Calculated properties

- amorphous InGaZnO4 (cooled at 270 K/ps), O atom (neighbours Zn at 1.99 Å (which has 5 O), In at 2.15 Å (6 O), In at 2.18 Å (5 O), Zn at 2.50 Å (5 O)), defect-free, quenched sample 2, 1 eV broadening, energy scale calibrated to ZnO's measured peak: r2SCAN with half a core hole (remark: not checked against measurements; a learned potential made the glass) peak cross-section of the O K-edge absorption (1st of 5 peaks) 0.95 Mb, peak cross-section of the O K-edge absorption (2nd of 5 peaks) 0.85 Mb, peak cross-section of the O K-edge absorption (3rd of 5 peaks) 0.99 Mb, peak cross-section of the O K-edge absorption (4th of 5 peaks) 0.64 Mb, peak cross-section of the O K-edge absorption (5th of 5 peaks) 0.42 Mb
- rutile GeO2 (P42/mnm) doped with Ta on 2.08% of the Ge sites (7.5×10²⁰ cm⁻³), periodic dopants in the neutral charge state, lattice vectors of the r2SCAN-relaxed undoped host, spin-orbit effects omitted: TASK on r2SCAN geometries (remark: not checked against measurements) mean energy of the lowest minority-spin Ta d level in the conduction band (above the valence band edge) 5.69 eV, bottom of the lowest minority-spin Ta d level in the conduction band (above the valence band edge) 5.59 eV, top of the lowest minority-spin Ta d level in the conduction band (above the valence band edge) 5.86 eV, filling of the lowest minority-spin Ta d level in the conduction band 0.0 %, share on Ta of the lowest minority-spin Ta d level in the conduction band 43 %
- (430) Rh surface [#225], non-reconstructed, misoriented from the (110) plane: PBEsol (remark: not checked against measurements) work function 4.66 eV [lab value: Rh (Fm-3m): work function = 4.98 eV (thermionic emission)]
- (111) surface of β-PbF2, reaction Pb* + 2 F* + PMe3(g) → Pb vacancy + PbF2(PMe3)(g) at a top Pb atom (originally bonded to 7 F), 1.35 nm² slab cell: ωB97M-V//r2SCAN+rVV10 (remark: not checked against measurements; the vacancy's form may be peculiar to r2SCAN+rVV10) overall reaction energy per atom removed 1.98 eV
- Si, Sn(Si)–Pt(Si) complex, charge +1, spin 1/2, about Cs symmetry, nucleus: Si with 4 Si at 2.35 Å, 3.76 Å from the atom with the most spin, mean of 2 alike: r2SCAN on HSE06 geometries net spin on the atom (in its Voronoi cell) 0.029 electrons
- the gas-phase dissociative ionization e⁻ + Rh(Me-amd) → Rh + Me-amd⁺ (rearranged) + 2 e⁻, Me-amd: N,N'-dimethylacetamidinato: CCSD(T)//ωB97X-D3(BJ) (remark: not checked against measurements; a ground state's spin is unsure; spin-contaminated; an atom's spin-orbit lowering may be too small) thermochemical threshold energy at 0 K 11.27 eV
- monoclinic ZrO2, point defect S(O), charge -1, spin 1/2, on the O site with 3 Zr at a mean 2.09 Å, about C1 symmetry, nucleus: Zr with 6 O at 2.15 to 2.29 Å and 1 S at 2.42 Å, with the most spin: HSE06 (remark: not checked against measurements) quadrupole coupling eQVzz/h of ⁹¹Zr 22.3 MHz, field-gradient asymmetry η 0.89
- α-cristobalite SiO2(101) with 4.9 single silanols per nm², Si atom (in C6H18SbSi2Zn; bonded to 3 C and Sb; one of 2 alike) of the adsorbed product of the step O-ZnCl* + Sb(SiMe3)3 → O-Zn(Sb(SiMe3)2)* + SiMe3Cl (earlier: ZnCl2 binds at O-H and loses Cl as HCl), coverage 0.61 per nm²: r2SCAN ΔSCF on r2SCAN+rVV10 geometries (remark: its lab check passed, but had no case like this; the product may have lower forms; less sure, as electrons probably drifted into a level that the hole pulls down) core-level Si 2p3/2 binding energy (from the vacuum level of the adsorbate-free surface, calibrated to one measured line) 105.44 eV, core-level Si 2p3/2 binding-energy shift (relative to the substrate's own line) -3.20 eV, final-state (screening) part of the Si 2p3/2 shift (relative to the substrate's own line) -1.10 eV